Within r2SCAN+rVV10, a C atom (in C8H17CoN2; bonded to 2 N and C) of the adsorbed product of the step O-H* + Co(iPr-amd)2 → O-Co(iPr-amd)* + HiPr-amd (iPr-amd = N,N'-diisopropylacetamidinato) on (101)-oriented α-cristobalite SiO$_2$ with a single-silanol surface concentration of 4.9 × 10¹⁴ cm⁻² (0.61 nm⁻² coverage) (remark: the product may have lower forms) is found to have a shortest bond length C-N of 1.31 Å, a longest bond length C-N of 1.35 Å, a bond length C-C of 1.50 Å and a height above the adsorbate-free surface's top heavy atom of 2.9 Å.